formula, space group, system, functional, remark, result
initially bare a-HfO2 with 2.5 HBr adsorbed per nm², -, "reaction HBr(g) → HBr(surface, split or whole), 1.20 nm² surface cell", r2SCAN+rVV10, "not checked against measurements; a rebuilt layer, which a real surface needn't reach; one patch of a glass that a learned potential made", average ΔE of reaction over the coverage range from zero to the present coverage -2.17 eV; mean ΔE_rxn from 0.8 nm⁻² up to this coverage -1.86 eV
gas-phase dissociation MgMeCl → MgCl + CH3, -, -, ωB97M-V//ωB97X-D3(BJ), not checked against measurements, bond dissociation energy at 0 K 2.83 eV
(111) surface of TiN with a full oxygen overlayer where the next nitrogen layer would lie and hydrogen on every third oxygen atom, -, "O atom (bonded to C, and to Ti of the surface; accepting an H bond from O) of intact adsorbed hexafluoroacetylacetone (enol), at a coverage of 1.08/nm²", RPBE ΔSCF on r2SCAN+rVV10 geometries, not checked against measurements; an idealized termination; a bond of the surface opens, "core-level O 1s binding-energy shift (relative to O bonded to C in gaseous Hhfac, after adding the adsorbate-free surface's work function) -3.89 eV"
W(C2HF6P)(CO)5 crystal (C2HF6P: SMILES FC(F)(F)PC(F)(F)F), -, "molecular crystal, space group P-1, Z = 2 in the primitive cell", rev-vdW-DF2, this method missed its lab check on differences between like compounds; this functional's sublimation energies depend on the pseudopotentials, electronic sublimation energy (no vibrational corrections) 88.1 kJ mol⁻¹; heat of sublimation at 298 K 82.5 kJ mol⁻¹; cohesive energy of the crystal relative to unrelaxed molecules 90.7 kJ mol⁻¹; energy change on relaxing an isolated molecule from its crystal geometry -2.6 kJ mol⁻¹
monolayer MoS2 with 1.4 × 10¹⁴ cm⁻² of adsorbed fluorine, -, 1.40 nm² surface cell, r2SCAN+rVV10, from a provisional projection, mean F-S ICOHP for added F bonded to 1 S -5.49 eV; mean fluorine–sulfur bond order (ICOBI) for added fluorine bound to 1 S 0.50
HfO2 (amorphous) contacted on both sides by TiN(001), -, Hf atom (bonded to 5 O at 2.05 to 2.48 Å and 1 N at 2.33 Å; 1.8 Å from the defect's centre; 2.4 Å into the amorphous HfO2 from the electrode's outer plane) at an O vacancy (2.0 Å into the amorphous HfO2 from the electrode's outer plane) in a stack, r2SCAN ΔSCF, "atoms' shifts narrowly missed their lab check; one small model of the interface; the stack has a lower, rebuilt form; without the defect, a final state screened by an electron from the metal, up to 1 eV under the poorly screened one; the frozen core made Hf's shifts 21% too large in test molecules", "EB(Hf 4f, with defect) − EB(Hf 4f, same atom without defect) -0.86 eV"
wurtzite AlN with Mg on 6.25% of the cation sites and W on 2.08% of the cation sites, -, "stress-free, one quasi-random Al44Mg3WN48 cell", r2SCAN+rVV10, -, average Z*_Born(Al) for directions perpendicular to c 2.56 e; average Born effective charge of Al along the c axis 2.71 e; average Z*_Born(Mg) for directions perpendicular to c 1.79 e; average Born effective charge of Mg along the c axis 2.02 e; average Z*_Born(W) for directions perpendicular to c 3.37 e; average Born effective charge of W along the c axis 4.51 e
gaseous BMe3(NH2Me), -, -, PBE0-D3(BJ), -, interatomic distance between the central boron atom and the carbon atom of the ligand 1.616 Å; interatomic distance between the central boron atom and the nitrogen atom of the ligand 1.669 Å; intrinsic atomic orbital (IAO) charge of the central B atom 0.20 e; net Bader charge on the B center 1.96 e
non-crystalline InGaZnO4, -, "H atom (neighbours Zn at 1.69 Å (which has 4 O), Ga at 2.18 Å (4 O); nearest O at 2.23 and 2.27 Å) at interstitial H (charge 0; as H on metal; nearest metals Zn at 1.7 Å, Ga at 2.2 Å, Zn at 2.8 Å, Ga at 2.8 Å and Ga at 3.0 Å)", r²SCAN, a learned potential made the glass; this form is never the stable one in HSE06, one-third of the trace of the ¹H hyperfine tensor 820 MHz; principal ¹H hyperfine coupling constant of least magnitude 818 MHz; intermediate-magnitude principal value of the ¹H hyperfine tensor 821 MHz; principal ¹H hyperfine coupling constant of greatest magnitude 823 MHz
amorphous Si3N4 surface with 4.3 NH2 nm⁻² and 4.3 NH nm⁻², -, "reaction Ru(tmm)(CO)3 → Ru(tmm)(CO)2* + CO (Ru(tmm)(CO)3 = tricarbonyl(trimethylenemethane)ruthenium) at a full inhibitor layer of acetic acid (bound by AcOH + NH2* → C2H3O2* + NH3; 4.3 per nm²), less one molecule per cell,, 1.16 nm² supercell", r2SCAN+rVV10, not checked against measurements; its edge-sharing tetrahedra may be unusually reactive; one patch of a glass that a learned potential made; the slab has a lower form, "apparent activation energy relative to the separated reactants 1.01 eV; energy barrier with respect to the adsorbed state 1.71 eV; shift of the transition-state energy by the inhibitor, inhibited less uninhibited surface, each at its best site 0.10 eV; reaction energy from the separated reactants to the adsorbed products 0.58 eV; ΔE, separated reactants → separated products 0.76 eV"
Cl-passivated Si(001)-2×1, -, "reaction BH3(g) + Cl* → BH2* + HCl(g) (exchange with a surface group; the two bonds swap partners) at a surface Ge atom next to Si, 2.36 nm² supercell", HSE06-D3(BJ)//r2SCAN+rVV10, "its k-points omit Γ, so the gap may be too wide", "lowest unoccupied energy level of the product slab with respect to vacuum, without any gaseous by-product -4.34 eV"
otherwise H-covered 4H-SiC(000-1), -, "reaction SiHCl3(g) → SiHCl2* + Cl* (dissociative adsorption) at two neighbouring top atoms (bare C and bare C), 0.98 nm² surface cell", RPBE//r2SCAN+rVV10, not checked against measurements, "adsorption energy prior to reaction, negative for binding 0.22 eV; energy of the product relative to the separated reactants -1.57 eV"
RuAl(110) + 4.0 S/nm² (adsorbed on the bare surface), -, "reaction H2S(g) → S(surface) + H2(g), 1.00 nm² surface cell", r2SCAN+rVV10, this method missed its lab check; r2SCAN+rVV10's magnetism here may be an artefact, average ΔE of reaction over the coverage range from zero to the present coverage -2.37 eV
amorphous indium-gallium oxide (1:1 In:Ga), -, "O atom (bonded to 2 In and 1 Ga; to 1 In and 2 Ga without the defect; 3.39 Å from the defect) at interstitial H (charge -1; as a hydroxyl; nearest metals Ga at 2.4 Å, Ga at 2.4 Å, Ga at 2.6 Å, In at 2.9 Å and In at 3.1 Å)", r²SCAN, "such values missed their lab check; a learned potential made the glass; it may ionize in a larger cell; metals trap two of the electrons, and in HSE06 such forms are almost never as stable as charge +1; includes a lasting rearrangement of the glass", ¹⁷O quadrupolar coupling constant C_Q 4.36 MHz; EFG asymmetry parameter η 0.31
a-SiO2 with an OH site density of 4.1 sites/nm², -, "reaction O-[C3H9Si]* + Zr(NMe2)4 → O-Zr(NMe2)3* + [C3H9Si]NMe2 (Zr(NMe2)4 = tetrakis(dimethylamido)zirconium) at a full inhibitor layer of (dimethylamino)trimethylsilane (bound by SiMe3(NMe2) + H* → SiC3H9* + C2H7N; 2.8 per nm²), 1.45 nm² slab cell, gas phase at 10 Pa", transition-state theory on ωB97M-V//r2SCAN+rVV10, not checked against measurements; one patch of a glass that a learned potential made; the slab has a lower form; with estimated vibrations, "log10(r_net / s⁻¹) per site at 150 °C, competing reactions neglected -22.9; log10(r_net / s⁻¹) per site at 250 °C, competing reactions neglected -19.7; log10(r_net / s⁻¹) per site at 350 °C, competing reactions neglected -17.6"
gas-phase reaction Hf(CH3O)(MeCp)2(CH3) + SiH3NHSiH3 → Hf(N(SiH3)2)(CH3O)(MeCp)(CH3) + MeCpH, -, second reactant: a molecular model of an imide bridge; surface modeled: silicon nitride; MeCpH: 1-methylcyclopentadiene, PBE0-D3(BJ)//ωB97X-D3(BJ), not checked against measurements, "ΔH‡ (298 K, singlet path, vs. separated reactants) 98.9 kJ mol⁻¹"
scission of CH3N(CH2)CHCHN(CH3)CH3* into CH3N(CH2)CHCHN(CH2)CH3* and H* on the (100) face of the δ phase of Ni2Si terminated by Ni (axes b < a < c), -, -, harmonic transition-state theory on r2SCAN+rVV10//rev-vdW-DF2, the same calculation in rev-vdW-DF2 missed its lab check on barriers, "decadic logarithm of the forward rate coefficient in s⁻¹ at 200 °C 7.7; decadic logarithm of the forward rate coefficient in s⁻¹ at 300 °C 8.6; decadic logarithm of the forward rate coefficient in s⁻¹ at 400 °C 9.2; common logarithm of the rate constant of the back reaction in s⁻¹ per site, at 300 °C and unit coverages 8.1"
CH2F2 on Si(111) terminated by one H atom per surface Si atom, -, associative (non-dissociative) adsorption at 0.87 nm⁻², ωB97M-V//r2SCAN+rVV10, not checked against measurements, "electronic adsorption energy ΔE_ads, exothermic negative -0.16 eV"
the reactant complex of the gas-phase reaction HfI4 + cyclo[NHSiH2NHSiH2] → Hf(cyclo[NSiH2NHSiH2])I3 + HI, -, singlet; second reactant: a molecular model of a silazane ring of two Si; surface modeled: silicon nitride, PW6B95-D3(BJ)//ωB97X-D3(BJ), not checked against measurements; a structure keeps a stray imaginary mode, enthalpy change from the free reactants at 298 K -92.2 kJ mol⁻¹
ordered In0.125Al0.875N, Cm, "point defect Co(i), ordered compound, μi set to the pure elements", rev-vdW-DF2 with HSE06 band edges, a lower state may be missing; not checked against measurements, formation energy with the Fermi level at midgap 4.61 eV; favoured charge state with the Fermi energy at the middle of the band gap 1 e
GaN (gallium mononitride), -, "point defect Ga(i), charge +3, atom: N with 5 Ga at 1.95 to 2.14 Å, 1.9 Å from the defect", r2SCAN ΔSCF, such values missed their lab check, N 1s XPS chemical shift relative to the defect-free host 1.75 eV; N 1s initial-state CLS vs. defect-free bulk 1.97 eV; final-state term of the N 1s CLS (referenced to the defect-free bulk) -0.22 eV
clean Si0.5Ge0.5(001)-(2×1) strained to Si (−2.0%), -, "reaction P (adatom) + Si (top layer) → P (top layer) + Si (adatom) (an adatom's exchange into the top layer), 2.36 nm² surface cell", RPBE//r2SCAN+rVV10, not checked against measurements; one random arrangement of the alloy, Ea 0.95 eV; backward reaction barrier 0.95 eV; effective energy barrier (largest climb from any state to any later state on the path) 0.95 eV
gas-phase ion-pair formation e⁻ + AlCl3(NMe3) → AlCl2(NMe3)⁺ + Cl⁻ + e⁻, -, -, r2SCAN-D4//ωB97X-D3(BJ), not checked against measurements, 0 K thermochemical limit for the reaction 7.62 eV
bare Ru(0001), -, "reaction Ru(tmm)(CO)3 → Ru(tmm)(CO)2* + CO* (Ru(tmm)(CO)3 = tricarbonyl(trimethylenemethane)ruthenium), 1.01 nm² cell, gas at 10 Pa", transition-state theory on rev-vdW-DF2//r2SCAN+rVV10, "this method missed its lab check on sticking probabilities; an unconfirmed saddle; the adsorbed molecule has a nearly broken bond; the product can fall back, so it assumes a further step that takes 1 s; with estimated vibrations", "log10(r_net / s⁻¹) per site at 150 °C, competing reactions neglected 0.9; log10(r_net / s⁻¹) per site at 250 °C, competing reactions neglected 0.9; log10(r_net / s⁻¹) per site at 350 °C, competing reactions neglected 0.8; log10(r_net / s⁻¹) per site at 450 °C, competing reactions neglected 0.8"